First-principles data

Within optB88-vdW, MgPt2Sc3 (P4/mmm) is found to have a density of electronic states g(E) within roughly 0.2 eV on either side of the Fermi level of 0.759 states/eV per atom.
Within HSEsol, Au2P2Sn (P-3m1) is found to have a density of electronic states g(E) within roughly 0.2 eV on either side of the Fermi level of 0.330 states/eV per atom.
Within PET-OMat-S (machine-learned potential), AsIn3Sb2 (I4/mmm) (+1.6% uniaxial strain parallel to [110]) is found to have an atomic volume of 27.6 Å³/atom.
In7N3P3As (Imm2) was studied in PBEsol, where its heat of formation equals 0.00 eV/atom.
GdVO4 (I41/amd) (-0.8% uniaxial strain along [001]) was studied in r2SCAN, where its calculated VBM–CBM gap equals 3.30 eV.
F6MgSrZn (P312) (-0.5% isotropic strain within the (0001) plane) was studied in DSH, where its calculated VBM–CBM gap equals 11.88 eV.
Within r2SCAN, NO2SrTa (Pmc21) (+2% uniaxial strain parallel to [010]) (remark: doubtful: two programs disagree under PBEsol) is found to have an optical extinction coefficient at a wavelength of 193 nm of 1.339.
AsS4Sc5 (Immm) was studied in PBEsol, where its elastic Debye temperature θ_D equals 487.1 K.
Within SevenNet-0 (machine-learned potential), BaFGeSc (P4/nmm) (keeping the BaScSiF lattice) is found to have a modulus of rigidity (Hill average) of 20.29 GPa, a VRH Young's modulus of 54.59 GPa, a single-crystal elastic constant C11 of 76.73 GPa, a single-crystal elastic constant C12 of 50.36 GPa, a single-crystal elastic constant C13 of 50.53 GPa and a single-crystal elastic constant C33 of 72.67 GPa.
B3In2N5 (I-4m2) (P = 2 GPa) was studied in r2SCAN, where its effective mass of electrons equals 0.23 m0.
BaCuLaS2Se (Cmcm) (+1.5% isotropic strain within the (100) plane) was studied in HSE06, where its calculated VBM–CBM gap equals 2.11 eV.
Au2CuLa2Pt3 (Cm) (-1.2% isotropic strain within the (001) plane) was studied in r2SCAN, where its longest Pt–neighbour distance in the first coordination sphere equals 3.162 Å and its ε_⊥ (normal to the (001) plane) equals 1.498 %.